DFT results

formula	symmetry	case	functional	remark	result
Sn6GaGe8C3	P1	middle pair	DFT-LDA	doubtful: it includes the strain energy of another functional's geometry	interaction energy of the pair (negative for attraction) 0.002 eV
LuLi4Ag	P6/mmm	-	AM05	-	theoretical band gap 0.0 eV
MoVS3Se	Pmm2	point defect Se_S⁰ (site 3 of 3), 24-atom cell	HSE06+D3(BJ)	doubtful: the cells may be in different spin or electronic states, so their differences needn't come from the stated change	density of states within about 0.4 eV of the Fermi level 0.329 states/eV per atom
FeCo5	Cmmm	(010) surface, 21.0 Å film	PBEsol+DMFT	-	largest lasting moment of a d shell in the paramagnet 2.114 μB; largest instantaneous moment of a d shell 2.533 μB